Simulation summary

RbCO2N5 in Cc was studied in r²SCAN, where its stiffness coefficient c44 equals 13.6 GPa, its stiffness coefficient c55 equals 9.7 GPa, its stiffness coefficient c66 equals 6.9 GPa, its stiffness coefficient c15 equals 1.3 GPa, its stiffness coefficient c25 equals 4.2 GPa and its stiffness coefficient c35 equals 0.1 GPa.

Within PBEsol+U, PtCrTaO6 in P42nm is found to have a stiffness coefficient c11 of 286 GPa, a stiffness coefficient c12 of 230 GPa, a stiffness coefficient c13 of 179 GPa, a stiffness coefficient c33 of 425 GPa, a stiffness coefficient c44 of 100 GPa and a stiffness coefficient c66 of 228 GPa.

Within r²SCAN, SrNbVO6 in P3 is found to have a stiffness coefficient c11 of 208 GPa, a stiffness coefficient c12 of 97.5 GPa, a stiffness coefficient c13 of 52.9 GPa, a stiffness coefficient c33 of 105 GPa, a stiffness coefficient c44 of 40.3 GPa and a stiffness coefficient c14 of -7.4 GPa.

SrMoF7 in P21 was studied in r²SCAN+U and HSE06, where its stiffness coefficient c44 equals 29.9 GPa, its stiffness coefficient c55 equals 31.8 GPa, its stiffness coefficient c66 equals 30.0 GPa, its stiffness coefficient c15 equals 5.1 GPa, its stiffness coefficient c25 equals -4.7 GPa and its stiffness coefficient c35 equals 12.5 GPa.

Ga2Se3 in I41md was studied in r²SCAN+rVV10 and r²SCAN, where its stiffness coefficient c11 equals 73.9 GPa, its stiffness coefficient c12 equals 14.6 GPa, its stiffness coefficient c13 equals 11.4 GPa, its stiffness coefficient c33 equals 47.1 GPa, its stiffness coefficient c44 equals 21.0 GPa and its stiffness coefficient c66 equals 6.5 GPa.

tetragonal inverse spinel Zn2GeO4 was studied in r²SCAN, where its stiffness coefficient c11 equals 318 GPa, its stiffness coefficient c12 equals 104 GPa, its stiffness coefficient c13 equals 153 GPa, its stiffness coefficient c33 equals 238 GPa, its stiffness coefficient c44 equals 105 GPa and its stiffness coefficient c66 equals 50.5 GPa.

SrCaGa4O8 in Imm2 was studied in r²SCAN, where its stiffness coefficient c44 equals 40.3 GPa, its stiffness coefficient c55 equals 36.9 GPa and its stiffness coefficient c66 equals 36.6 GPa.

MgCd2ZnSe4 in I-4 was studied in r²SCAN+rVV10 and r²SCAN, where its stiffness coefficient c16 equals -0.1 GPa.